First-principles data

Compound & Space group & Case & Functional & Remark & Result & lab value \\
\hline
B1 magnesium selenide & - & (001) facet, 10.9 Å thick & revPBE & - & γ_surf 0.23 J/m2 & - \\
ordered SnS1.5Te0.5 & Imm2, orthorhombic & - & revPBE+D3(BJ) & - & electronic DOS in a window of about ±0.4 eV centered on the Fermi energy 0.166 states/eV per atom & - \\
ZrSn3S8 & C2/m, monoclinic & neutral H interstitial, pure-element reservoirs, 24-atom supercell & DFT-LDA & - & formation energy E_f -0.29 eV & - \\
ordered Ta0.5Nb0.5As0.5P0.5 & Imm2, orthorhombic & (010) facet, 6.8 Å thick & GGA-PBEsol & - & electronic DOS in a window of about ±0.2 eV centered on the Fermi energy 0.622 states/eV per atom & - \\
niobium oxydiiodide & C2, monoclinic & 2D slab, thickness 1 layer & PBE+D3(BJ) & - & energy of cleavage 0.29 J/m2 & - \\
ordered Hf0.5Zr0.5GeO4 & I-4, tetragonal & substitutional Sb on the Ge site (site 1 of 2), substituted fraction x = 1/4 & GGA-PBE & - & total magnetic moment per cell 0.975 Bohr magnetons; maximum local spin moment 0.241 Bohr magnetons & - \\
GeNiSi & - & (110)-oriented film, ca. 8 Å thick & GGA-PBEsol & - & lattice parameter a 3.915 angstrom; unit-cell parameter b 5.537 angstrom; nearest-neighbor distance averaged over all atoms 2.354 angstrom; z_max − z_min of the atomic positions 6.074 angstrom & - \\
RuCoNi2 & Cm, monoclinic & - & WC & - & electronic DOS in a window of about ±0.4 eV centered on the Fermi energy 1.458 states/eV per atom; degree of spin polarisation around E_F -23.98 %; maximum local spin moment 1.393 Bohr magnetons & - \\
InCu3O2 & R-3m & - & GGA-PBE & - & lowest Γ-point phonon frequency excluding acoustic modes (imaginary reported as negative) 53.69 cm⁻¹ & - \\
TiCr2Si6 & C222, orthorhombic & - & GGA-PBE & - & mean atomic volume 12.7 A^3/atom & - \\
Sn3C5 & P-43m, cubic & - & GGA-PBE & - & electronic DOS in a window of about ±0.4 eV centered on the Fermi energy 0.181 states/eV per atom & - \\
α-quartz germanium(IV) oxide & P3221, trigonal & substitutional N on the O site, doped with 5.56% nitrogen & GGA-PBE & - & total magnetic moment per cell 1 Bohr magnetons; maximum local spin moment 0.884 Bohr magnetons & - \\
Yb4S3O & Pm-3m & - & revTPSS & - & harmonic mean of the directional hole effective masses 0.565 m₀ & - \\
defect chalcopyrite zinc gallium sulfide & - & neutral S vacancy, pure-element reservoirs, 35-atom supercell & r2SCAN+rVV10 & doubtful: it includes the strain energy of another functional's geometry & formation energy E_f 3.17 eV & - \\
A-lanthanum sesquioxide & - & - & HSE06@PBE & - & calculated E_gap 5.74 eV & band gap = 6.0 eV (approximate) \\
Rh2O3 & R-3c & (0001) surface, 9.3 Å film & MACE-MPA-0 (machine-learned potential) & - & γ_surf 0.80 J/m2 & - \\